First-principles data

Formula & Symmetry & Case & Functional & Remark & Result & experimental value \\
\hline
β-Ge3N4 & P6_3/m, hexagonal & neutral native N interstitial (N_i), 28-atom host supercell & GGA-PBE & - & net μ_spin per cell 1 Bohr magnetons; maximum spin magnetic moment on a single atom 0.405 Bohr magnetons & - \\
GeSSe & P3m1 & neutral S interstitial, 24-atom cell, from the pure elements & SevenNet-l3i5 (machine-learned potential) & doubtful: it includes the strain energy of another functional's geometry & E_f 1.34 eV & - \\
MgZn2O3 & P3m1, trigonal & Cu on the Zn site (Cu_Zn) (site 3 of 4), with 8.33% copper & GGA-PBE & doubtful & net μ_spin per cell 1 Bohr magnetons; maximum spin magnetic moment on a single atom 0.563 Bohr magnetons & - \\
Cd2HgZn2S5 & R3m, rhombohedral & - & Stillinger-Weber (force field) & - & lowest optical phonon frequency at Γ (imaginary shown as negative) 44.71 cm⁻¹ & - \\
ferroelectric LiNbO3 & R3c, rhombohedral & (11-20) surface plane, film thickness 5.1 Å & GGA-PBEsol & - & electron affinity 2.77 eV & LiNbO3 (R3c): electron affinity = 1.5 eV \\
ordered Sc0.5Ga0.5N & R-3m, rhombohedral & - & WC & - & calculated maximum gap around the Fermi energy 1.417 eV; calculated E_gap (HOMO-LUMO) 1.417 eV & - \\
RbLiO & P6_3/mmc, hexagonal & - & LDA & - & length of lattice vector a 3.411 angstrom; c 8.526 angstrom & - \\
CdZn2SSe2 & P3m1 & (11-20) surface, 6.0 Å film & PBEsol+D3 & - & ionization potential 5.70 eV & - \\
Ba2SrSi6 & P-3m1 & (11-20) surface, 8.0 Å film & GGA-PBEsol & - & E_vac − E_F 3.34 eV & - \\
Mo2N & R-3m, rhombohedral & (10-11) surface plane, film thickness 12.3 Å & GGA-PBEsol & - & E_vac − E_F 4.01 eV & Mo2N (phase not stated): work function = 5.33 eV \\
WB & C2/c & neutral W vacancy, 32-atom cell & LDA & - & average nearest-neighbor outward relaxation at the defect site -0.064 angstrom; greatest distance moved by any host atom 0.116 angstrom & - \\
ordered Hf0.5Zr0.5 & P-6m2, hexagonal & neutral Zr vacancy defect (Vac_Zr), 36-atom supercell, Hf-rich conditions & GGA-PBE & - & E_f 2.11 eV & - \\
HfC & P6_3mc, hexagonal & neutral interstitial H (H_i), 32-atom supercell, C-rich conditions & revPBE & doubtful: it includes the strain energy of another functional's geometry & E_f 0.40 eV & - \\
NbWO4 & I-4m2, tetragonal & - & PET-OMAD-S (machine-learned potential) & - & lowest optical phonon frequency at Γ (imaginary shown as negative) 111.9 cm⁻¹ & - \\
MnP-type NiSi & - & (0 0 1) surface plane, film thickness 8.3 Å & PET-OMat-S (machine-learned potential) & - & surface energy per unit area 1.80 J/m^2 & - \\
GaAlO3 & R-3, rhombohedral & (0001) surface plane, film thickness 8.8 Å & GGA-PBEsol & - & surface energy per unit area 1.12 J/m^2 & - \\